KNbO3(001) thin-film capacitor (polar tetragonal P4mm phase) with VN(001) electrodes at zero bias (short circuit), 17 cation planes thick, ending in KO, rock-salt VN strained to fit the film, started as one domain, polarity named as it started, at the interface that the polarization points away from / r²SCAN+rVV10 (remark: not checked against measurements; the film split into two opposed domains, so its polarization and field are only means) / areal density of contacts from the film's O to the electrode's V: 6.3 per nm² / shortest length of contacts from the film's O to the electrode's V: 1.69 Å / mean length of contacts from the film's O to the electrode's V: 1.69 Å / areal density of contacts from the film's K to the electrode's V: 31.7 per nm² / shortest length of contacts from the film's K to the electrode's V: 2.99 Å / mean length of contacts from the film's K to the electrode's V: 3.45 Å